First-principles data

* baddeleyite-type HfO₂, defect pair of a fluorine atom occupying an oxygen lattice site and a vacant oxygen site (F_{O}–Va_{O}), charge 0, spin 1/2, on the O site with 4 Hf at a mean 2.20 Å and the O site with 3 Hf at a mean 2.08 Å, about C1 symmetry, nucleus: Hf with 6 O at 2.04 to 2.25 Å, 3.29 Å from the atom with the most spin: hybrid DFT (HSE06) (remark: hardly checked against measurements for such a metal; the orbital term is left out, and may be large; the isotropic part lacks core polarization) isotropic ¹⁷⁷Hf hyperfine coupling a 44.3 MHz, axial ¹⁷⁷Hf hyperfine coupling b (A∥ = a + 2b) 4.81 MHz
* HfZrO4 (space group Pc), F on O's site, polar orthorhombic phase, Hf and Zr in alternate (001) planes, charge 0, spin 1/2, on the O site with 1 Hf and 2 Zr at a mean 2.11 Å, about C1 symmetry, nucleus: Hf with 7 O at 2.06 to 2.23 Å, 3.38 Å from the atom with the most spin: PBEsol on HSE06 geometries (remark: hardly checked against measurements for such a metal; the isotropic part lacks core polarization) isotropic ¹⁷⁷Hf hyperfine coupling a 26.9 MHz, axial ¹⁷⁷Hf hyperfine coupling b (A∥ = a + 2b) -0.98 MHz